First-principles data

Sc atom dissolved interstitially in amorphous Al2O3, Fermi level at mid-gap | r2SCAN+rVV10 on r2SCAN geometries (remark: not checked against measurements; a learned potential made the glass) | minimum-energy charge state q 3 e
interstitial Li in Si-rich a-SiN:H (13 at.% H), Fermi level at mid-gap | PBEsol on r2SCAN geometries (remark: not checked against measurements; the glass is a bond-switching model) | minimum-energy charge state q 1 e
Sn atom dissolved interstitially in amorphous AlN, Fermi level at mid-gap | DD-PBE0 on r2SCAN geometries (remark: not checked against measurements; a learned potential made the glass) | minimum-energy charge state q 1 e
Ge [No. 227], B_Ge at the 90° Shockley partial, Burgers vector 1/6⟨112⟩, line along ⟨110⟩, glide plane (111), core structure: glide set, with the double-period reconstruction, one defect per 16.1 Å of line | HSE06 on r2SCAN geometries (remark: not checked against measurements; an electronic state is unsure) | most stable charge state at the dislocation core with the Fermi level at mid-gap -1 e | thermodynamically stable defect charge state in bulk, midgap Fermi level -1 e
extra Li atom in organosilicate glass (SiCOH) with CH2 as a quarter of its bridges, Fermi level at mid-gap | PBEsol on r2SCAN geometries (remark: not checked against measurements; the glass is a bond-switching model) | minimum-energy charge state q 1 e
an extra Cu atom in amorphous SiO2 with one OH group to six Si, Fermi level at mid-gap | DD-PBE0 on r2SCAN geometries (remark: not checked against measurements; the glass is a bond-switching model) | minimum-energy charge state q 1 e
interstitial Co atom in porous organosilicate glass (SiCOH) with two methyls per three Si atoms, Fermi level at mid-gap | r²SCAN (remark: not checked against measurements; the glass is a bond-switching model; a higher charge may be more stable) | minimum-energy charge state q 1 e
added zinc atom in sp²-hybridized amorphous BN, Fermi level at mid-gap | PBEsol on r2SCAN geometries (remark: not checked against measurements; the glass is a bond-switching model; no lower charge was tried) | minimum-energy charge state q 0.00 e
Ga atom dissolved interstitially in amorphous SiO2, Fermi level at mid-gap | DD-PBE0 on r2SCAN geometries (remark: not checked against measurements; a learned potential made the glass) | minimum-energy charge state q 1 e
Mo atom dissolved interstitially in amorphous TiO2, Fermi level at mid-gap | HSE06 on r2SCAN geometries (remark: not checked against measurements; a learned potential made the glass) | minimum-energy charge state q 6 e
extra Cu atom in fluorosilicate glass (SiOF) with 7% F, Fermi level at mid-gap | DD-PBE0 on r2SCAN geometries (remark: not checked against measurements; the glass is a bond-switching model) | minimum-energy charge state q 1 e
Na atom dissolved interstitially in amorphous LaAlO3, Fermi level at mid-gap | HSE06 on r2SCAN geometries (remark: not checked against measurements; a learned potential made the glass) | minimum-energy charge state q 1 e
amorphous SiBCN with 8% H and one added Ca atom, Fermi level at mid-gap | PBEsol on r2SCAN geometries (remark: not checked against measurements; the glass is a bond-switching model; no lower charge was tried; the guest binds to a flaw of the glass in some cells) | minimum-energy charge state q 0.00 e
an extra Ir atom in organosilicate glass (SiCOH) with two methyl groups to three Si, Fermi level at mid-gap | r²SCAN (remark: not checked against measurements; the glass is a bond-switching model) | minimum-energy charge state q 0.00 e
an extra Ir atom in amorphous SiO2, Fermi level at mid-gap | r2SCAN+rVV10 on r2SCAN geometries (remark: not checked against measurements; a learned potential made the glass) | minimum-energy charge state q 0.00 e
Sr atom dissolved interstitially in amorphous Si3N4, Fermi level at mid-gap | r²SCAN (remark: not checked against measurements; a learned potential made the glass; no lower charge was tried; the guest binds to a flaw of the glass in some cells) | minimum-energy charge state q 0.00 e